Formula, Symmetry, System, Method, Result
BiAgBa, P6_3/mmc, "(11-20) slab, 9.8 Å film", hybrid DFT (HSE06), ionization energy 3.80 eV
Nb6AsP5, Imm2, "(010) surface, 15.1 Å film", DFT (r2SCAN), work function 4.62 eV